Calculated properties

* Cl-terminated Si(001)-(2×1) under +1.5% biaxial strain, reaction GeH4(g) + Cl* → H* + GeH3Cl(g) (exchange with a surface group; the two bonds swap partners) at a surface Si atom, 2.44 nm² simulation cell: RPBE//r²SCAN+rVV10 (remark: not checked against measurements) adsorption energy prior to reaction, negative for binding 0.09 eV, net reaction energy including product desorption, from separated reactants to separated products 0.06 eV, E(adsorbed products) − E(separated reactants), before desorption 0.93 eV, desorption energy of the gas-phase product -0.87 eV
* bare alpha-quartz SiO2 (0001) with bridging-oxygen (siloxane) termination, reaction H2S → SH* + H* (dissociative adsorption), computational cell spanning 1.44 nm^2: rev-vdW-DF2//r²SCAN+rVV10 (remark: not checked against measurements) adsorption energy prior to reaction (negative values indicate binding) -0.17 eV
* pristine Pt(111) surface, etch step CHF3(g) → CHF2 (on 1 Pt) + F (on 1 Pt) (CHF3 breaking its C-F bond), in-plane supercell area: 1.07 nm2: r²SCAN+rVV10 (remark: not checked against measurements; its electronic state is in doubt) pre-reaction adsorption energy, negative for a bound state -0.30 eV, reaction energy relative to the separated reactants 0.13 eV
* chlorine-passivated silicon (001) surface with 2×1 periodicity, reaction SiH4(g) + Cl* → SiH3* + HCl(g) (exchange with a surface group; the two bonds swap partners) at a surface Ge atom next to Si, 2.36 nm² simulation cell: RPBE//r²SCAN+rVV10 (remark: not checked against measurements) adsorption energy prior to reaction, negative for binding 0.08 eV
* β-Si3N4(0001) with 6.0 surface NH2 and 6.0 surface NH species per square nanometre, reaction N-GaEt2* + NH3 → N-GaEt(NH2)* + C2H6 (co-reactant's ligand exchange; following N-H* + GaEt3 → N-GaEt2* + C2H6; the grafted Ga is bonded to one N and one NH2 of the surface), 1.50 nm² simulation cell: ωB97M-V//r²SCAN+rVV10 (remark: not checked against measurements) adsorption energy prior to reaction, negative for binding -0.42 eV, net reaction energy including product desorption, from separated reactants to separated products -0.63 eV, reaction energy at the most stable site found, from separated reactants to separated products -0.72 eV, E(adsorbed products) − E(separated reactants), before desorption -0.87 eV, desorption energy of the gas-phase product 0.24 eV
* otherwise chlorine-terminated Ge(001) 2x1 surface, reaction Si2H6(g) → SiH3* + SiH3* (dissociative adsorption) at the two atoms of one dimer (bare Ge and bare Ge), 2.56 nm² simulation cell: HSE06-D3(BJ)//r²SCAN+rVV10 with a ωB97M-V cluster correction (remark: not checked against measurements) adsorption energy prior to reaction, negative for binding -1.03 eV, reaction energy from separated reactants to product -2.37 eV